compound & space group & theory & result \\
\hline
HgSb$_{2}$Se$_{2}$Cl$_{2}$ & C2/m & r2SCAN+rVV10 & depth of the monolayer conduction band minimum below the vacuum level 5.57 eV; monolayer thickness excluding van der Waals radii 5.96 Å; repeat distance per layer in the bulk 5.77 Å; shortest interlayer contact 3.40 Å \\
CrPuO6 & C2 & r2SCAN+rVV10 & depth of the monolayer conduction band minimum below the vacuum level 6.61 eV; single-layer total magnetization 2 μB per formula unit; monolayer thickness excluding van der Waals radii 2.55 Å; repeat distance per layer in the bulk 4.22 Å; shortest interlayer contact 2.79 Å \\
RhIrBr$_{6}$ & C2 & r2SCAN+rVV10 & depth of the monolayer conduction band minimum below the vacuum level 4.52 eV; monolayer thickness excluding van der Waals radii 2.80 Å; single-layer strain on separation from the parent crystal 0.0 %; repeat distance per layer in the bulk 6.01 Å; shortest interlayer contact 3.76 Å \\
PbC$_{12}$N$_{4}$H$_{10}$Br$_{2}$ & P$\bar{1}$ & r2SCAN+rVV10 & depth of the monolayer conduction band minimum below the vacuum level 4.32 eV; monolayer thickness excluding van der Waals radii 4.52 Å; repeat distance per layer in the bulk 5.75 Å; shortest interlayer contact 2.62 Å \\
YCrF$_{6}$ & C2/m & r2SCAN+U+rVV10 & depth of the monolayer conduction band minimum below the vacuum level 3.93 eV; single-layer total magnetization 3 μB per formula unit; monolayer thickness excluding van der Waals radii 2.54 Å; repeat distance per layer in the bulk 3.89 Å; shortest interlayer contact 2.68 Å \\
MnH10C8O12 & P-1 & r2SCAN+U+rVV10 & depth of the monolayer conduction band minimum below the vacuum level 2.15 eV; single-layer total magnetization 5 μB per formula unit; monolayer thickness excluding van der Waals radii 5.00 Å; repeat distance per layer in the bulk 2.97 Å; shortest interlayer contact 1.67 Å \\
CaEuBr$_{4}$ & P2/m & r2SCAN+rVV10 & depth of the monolayer conduction band minimum below the vacuum level 2.71 eV; single-layer total magnetization 7 μB per formula unit; monolayer thickness excluding van der Waals radii 3.20 Å; single-layer strain on separation from the parent crystal 0.0 %; repeat distance per layer in the bulk 6.23 Å; shortest interlayer contact 3.90 Å \\
BN & P6$_{3}$/mmc & r2SCAN+rVV10 & depth of the monolayer conduction band minimum below the vacuum level 0.85 eV; monolayer thickness excluding van der Waals radii 0 Å; single-layer strain on separation from the parent crystal 0.0 %; repeat distance per layer in the bulk 3.50 Å; shortest interlayer contact 3.50 Å \\